Computed values

Compound & Symmetry & Method & Lowest Γ-point phonon frequency excluding acoustic modes (imaginary reported as negative) [cm^-1] \\
\hline
In4NAs3 & Amm2 & r²SCAN & 39.22 \\